Simulation summary

[DFT-r2SCAN] BaCo2Al9 [P6/mmm], (20-21) surface, no spin: work function = 4.07 eV
[r2SCAN+U] NaCuO2 [Cmcm]: shear modulus μ = 26 GPa, E-modulus = 68 GPa
[GW (G0W0 from r2SCAN)] BeCaB2O5 [C2]: calculated Eg = 8.55 eV
[r2SCAN+rVV10] InBeAsTe [R3m], (11-23) facet (remark: may be polar): specific surface energy = 0.79 J/m²
[Boltzmann equation in PET-MAD, on a structure that the potential relaxed and DFT didn't] HgCsP [Cmcm], temperature: 300: mean phonon thermal conductivity κph at 300 K from the Peierls-Boltzmann equation with a learned interatomic potential = 0.81 W/(m K), maximum directional lattice thermal conductivity κ_lat at T = 300 K (BTE with MLIP force constants) = 1.11 W/(m K), LTC in the most thermally resistive direction at 300 K from the phonon Boltzmann equation with MLIP force constants = 0.47 W/(m K), max-to-min anisotropy ratio of the phonon thermal conductivity at 300 K from BTE calculations with a machine-learned force field = 2.34, κL,avg (300 K, isotopically pure, BTE, MLIP) = 0.81 W/(m K), mean relative phonon linewidth at 300 K (BTE, machine-learning potential) = 4.75 %
[strained cells' levels (r2SCAN, without spin-orbit coupling)] Bi2PbTe4 [R-3m], temperature: 600, bands: hse06, carriers: holes, doping: 19: hole deformation potential = 6.0 eV
[r2SCAN+rVV10] Sn3Ga8Te17 [Pm]: calculated Eg = 0.40 eV
[Meep, on r2SCAN with the gap of HSE06] Bi2O2Te [P-3m1]: extinction ratio of the wire grid at 365 nm = 39.9 dB, transmission of the wire grid at 365 nm = 62 %
[DFT-r2SCAN] Bi3DyPbSi3O13 [P3]: calculated density = 7.40 g/cm3, energy above the convex hull of competing phases = 9 meV/atom
[r2SCAN+rVV10] Ta5As4 [I4/m]: smallest principal plasma frequency = 2.29 eV, intraband plasma frequency maximised over crystal directions = 3.40 eV, plasma frequency along the a axis = 2.29 eV, plasma frequency along the b axis = 2.29 eV, Drude plasma frequency for E ∥ c = 3.40 eV, r.m.s. velocity on the Fermi surface = 4.15 10⁵ m/s
[r2SCAN+rVV10] ScSbSe3 [I4/m]: net magnetization = 0.00 μ_B/atom
[G0W0 from r2SCAN] PbGeAsO6 [P312]: quasiparticle band narrowing at the Fermi energy (G₀W₀ on top of r²SCAN) = -9 %, occupied quasiparticle bandwidth from one-shot GW on r2SCAN = 9.97 eV, G0W0 quasiparticle weight at the Fermi level (r2SCAN starting point) = 0.60